[PET-OMAD-S (machine-learned potential)] Al3InSb4 (P-43m): E_form = -0.1 eV/atom
[GGA-PBEsol] tetragonal AgZnPS4 (#82): E_form = -0.4 eV/atom
[GGA-PBEsol] tetragonal YTiGa intermetallic (#129): E_form = -0.4 eV/atom
[LDA] trigonal Pb2SnS3 (lead tin sulfide) (#164): E_form = -0.6 eV/atom